DFT results

formula, symmetry, system, method, remark, result
Ba3ZnO4, Pnma, "(010) surface, on: cation", r²SCAN, with the H2O split, H2O adsorption energy at a metal or metalloid cation site -2.30 eV; ΔΔE_ads(CO − H2O) at a metal/metalloid ion site 2.04 eV
MgBeSn2P4, I-4, -, "the study of doping limits (r²SCAN+rVV10, against HSE06's band edges)", -, n-type doping limit (E_CBM − EF) 0.266 eV; p-type pinning energy relative to the VBM 0.60 eV